Within DFT-HSE06, a vacant Al site near the interface of Si3N4 on both polar faces of Al0.25Ga0.75N (5.8 Å into the Al0.25Ga0.75N from interface 1, the metal face, (0001), of Al0.25Ga0.75N against Si3N4, at a site bonded to 4 N, Fermi level at the VBM of Al0.25Ga0.75N, against fcc Al) (remark: one site in one model; a hybrid's energy for a metal is a doubtful reference; not checked against measurements) is found to have a defect formation energy in charge state 0 of 9.74 eV, a defect formation energy in charge state -1 of 11.31 eV and a defect formation energy in charge state -2 of 12.96 eV.
SiH3 adsorbed on Si-terminated Mo3Si(110) precovered with 14.8 F per nm² (1.35 nm² cell) was studied in RPBE//rev-vdW-DF2 (remark: the same calculation in rev-vdW-DF2 missed its lab check on clean surfaces; the surface itself rearranges; the layer rearranges into a lower form than its reference; the layer has a lower arrangement that the search missed; may include a further rebuilding of the surface), where its formation energy relative to SiH4(g) and H2(g) equals 0.71 eV and its coverage-induced change in adsorption energy from the clean surface (positive if weaker) equals 1.39 eV.
an O monovacancy close to the am-SiO2/beta-Ga2O3(-201) heterointerface (3.0 Å into the β-Ga2O3 from interface 2, at a site bonded to 4 Ga, Fermi level at the VBM of β-Ga2O3, against O2 molecules) was studied in DFT-r2SCAN (remark: one site in one model; includes a wider rearrangement of the stack; not converged with the cell's size; not checked against measurements), where its defect formation energy in charge state +2 equals 0.19 eV.
Within DFT-HSE06, the O interstitial near the SiO2/4H-SiC(1-100) interface (0.0 Å into the 4H-SiC from interface 2, bonded to 2 Si at charge +1, bonded to 2 Si at charge -2, Fermi level at the VBM of 4H-SiC, against O2 molecules) (remark: one site in one model; the defect moves or rebonds away from this site; not checked against measurements) is found to have a defect formation energy in charge state +1 of -0.51 eV, a defect formation energy in charge state 0 of -0.60 eV and a defect formation energy in charge state -2 of 4.76 eV.
AlH(hexafluoroacetylacetonato) on the (111) surface of copper (hfac: hexafluoroacetylacetonate) was studied in RPBE//rev-vdW-DF2 (remark: the same calculation in rev-vdW-DF2 missed its lab check), where its ΔE_form, energy zero set by solid Al and H2O, CH4, HF and H2 gases equals 9.91 eV.
SiH3SiH2 adsorbed on Cl-precovered (8.7 nm⁻²) Si-terminated NiSi2(111) (1.15 nm² surface supercell) was studied in r2SCAN+rVV10//rev-vdW-DF2 (remark: the same calculation in rev-vdW-DF2 missed its lab check on clean surfaces; the surface itself rearranges; the layer rearranges into a higher form than its reference, and a lower one may exist), where its formation energy relative to SiH4(g) and H2(g) equals 0.67 eV and its coverage-induced change in adsorption energy from the clean surface (positive if weaker) equals 1.47 eV.
Within rev-vdW-DF2, CH2C(CH2)NH2 adsorbed on Al-terminated NiAl(100) (remark: this method missed its lab check) is found to have an energy of formation from CH4(g), NH3(g) and H2(g) of 1.37 eV.
near-interface N vacancy in Si3N4/GaN(1-100) (interface 2, 3.5 Å into a-Si3N4, site CN = 3 (Si), εF at VBM of GaN, μ set by the N2 molecule) was studied in HISS (remark: one site in one model; the defect moves or rebonds away from this site; not checked against measurements), where its defect formation energy in charge state -1 equals 8.49 eV.
Within DFT-HSE06, an O vacancy with one H inside, in amorphous InWO (cation ratio In:W = 5:1) (mean over sites, EF = E_CBM, vs. ½O2 and ½H2) (remark: a learned potential made the glass; not checked against measurements; single trapped electrons weren't searched, and may be lower in hybrids) is found to have a formation energy in charge state +1 of 3.26 eV.
Al(CH3CH(CH2)CH3)(iPr-amd) adsorbed on Al/Cu-terminated θ-CuAl2(101) (iPr-amd: N,N'-diisopropylacetamidinate) was studied in rev-vdW-DF2 (remark: this method missed its lab check), where its E_f (vs. Al(s), CH4(g), NH3(g), H2(g)) equals 6.68 eV.
SiHCH3 on (010)-oriented NiSi with a mixed Ni/Si terminating layer (crystal axes chosen so that b < a < c) was studied in optB88-vdW//rev-vdW-DF2 (remark: the same calculation in rev-vdW-DF2 missed its lab check; some starts fell apart, so it may be short-lived), where its energy of formation from CH4(g), SiH4(g) and H2(g) equals -0.92 eV.
Within r2SCAN+rVV10//rev-vdW-DF2, Ir(CH2CHCH2)2/Ir(100) (remark: the same calculation in rev-vdW-DF2 missed its lab check) is found to have a formation energy E_f with respect to solid iridium and gaseous CH4 and H2 of 3.81 eV.
MeCp-precovered Ru(0001) (1.9 ligands/nm²) with adsorbed NH2 (1.59 nm² surface supercell) was studied in RPBE//rev-vdW-DF2 (remark: the same calculation in rev-vdW-DF2 missed its lab check on clean surfaces), where its formation energy relative to NH3(g) and H2(g) equals 0.04 eV.
Within r2SCAN+rVV10//rev-vdW-DF2, Al(CH3)-precovered (5.7 nm⁻²), Al-terminated Al3Ti(110) with adsorbed TiBr (1.4 nm² surface supercell) (remark: the same calculation in rev-vdW-DF2 missed its lab check on clean surfaces; the layer rearranges into a lower form than its reference; the search may have missed a lower arrangement of the layer) is found to have a formation energy E_f with respect to solid titanium and gaseous HBr and H2 of -2.42 eV.
Within DFT-r2SCAN, near-interface H interstitial in Al2O3/Si(001) (0.2 Å into the amorphous Al2O3 from interface 1, the upper (001) face of Si against Al2O3, bonded to 1 O at charge +1, bonded to 1 Si at charge -1, Fermi level at the VBM of Si, against H2 molecules) (remark: one site in one model; not checked against measurements) is found to have a defect formation energy in charge state -1 of 0.86 eV.
Within RPBE//rev-vdW-DF2, BH2 on B-precovered Mo(321) (16.2 B/nm²) (1.11 nm² surface supercell) (remark: the same calculation in rev-vdW-DF2 missed its lab check on clean surfaces; the search may have missed a lower arrangement of the layer) is found to have a formation energy relative to BH3(g) and H2(g) of -1.72 eV and a coverage-induced change in adsorption energy from the clean surface (positive if weaker) of 0.58 eV.
Within HISS, boron interstitial near the heterointerface of an amorphous HfO2 film on amorphous InGaZn4O7 (1.3 Å into the amorphous InGaZn4O7 from interface 2, bonded to 4 O at charge +3, Fermi level at the VBM of amorphous InGaZn4O7, against α-rhombohedral B) (remark: one site in one model; includes a wider rearrangement of the stack; not converged with the cell's size; not checked against measurements) is found to have a defect formation energy in charge state +3 of -13.07 eV.
Within rev-vdW-DF2, Zr(MeCp) adsorbed on Al-terminated D023-ZrAl3(110) (remark: this method missed its lab check) is found to have a formation energy E_f with respect to solid zirconium and gaseous CH4 and H2 of 3.88 eV.
Within RPBE//rev-vdW-DF2, SiF3* on CsCl-structured RuSi(110), Ru/Si-terminated, precovered with 14.4 Si nm⁻² (0.97 nm² surface supercell) (remark: the same calculation in rev-vdW-DF2 missed its lab check on clean surfaces) is found to have an energy of formation from HF(g), SiH4(g) and H2(g) of -3.49 eV and a coverage-induced change in adsorption energy from the clean surface (positive if weaker) of 0.48 eV.
near-interface O vacancy in Al2SiO5/GaN(0001) (depth 4.8 Å in a-Al2SiO5 from interface 2 with the N face (000-1) of GaN, site with 3 Al neighbours, EF = EV(GaN), referenced to isolated O2 molecules) was studied in DFT-HSE06 (remark: one site in one model; not checked against measurements), where its defect formation energy in charge state +1 equals 3.17 eV.
Within DFT-HSE06, In on Al's site near the interface of amorphous Al2O3 on amorphous In3GaZn2O8 (0.3 Å into the amorphous Al2O3 from interface 1, at a site bonded to 4 O, Fermi level at the VBM of amorphous In3GaZn2O8, against tetragonal In and fcc Al) (remark: one site in one model; a charge may be bound only by the small cell; a hybrid's energy for a metal is a doubtful reference; not checked against measurements) is found to have a defect formation energy in charge state +1 of 3.69 eV.
CH3C(CH)CH3 adsorbed on the Si-terminated Mo5Si3(110) surface was studied in r2SCAN+rVV10//rev-vdW-DF2 (remark: the same calculation in rev-vdW-DF2 missed its lab check), where its formation energy relative to CH4(g) and H2(g) equals 2.98 eV.
hydrogen interstitial near the heterointerface of an amorphous La2O3 film on amorphous SiO2 (distance to interface 2 = 5.3 Å, in a-La2O3, CN(O) = 1 at q = +1, CN(La) = 3 at q = -1, EF - E_VBM(a-La2O3) = 0, μ referenced to H2 molecules) was studied in HISS (remark: one site in one model; not converged with the cell's size; not checked against measurements), where its defect formation energy in charge state -1 equals 3.67 eV.
C2H5 adsorbed on Rh(111) precovered with 2.5 Me-amd per nm² (1.57 nm² cell, Me-amd: N,N'-dimethylacetamidinate) was studied in rev-vdW-DF2 (remark: this method missed its lab check on clean surfaces), where its formation energy relative to CH4(g) and H2(g) equals 0.99 eV.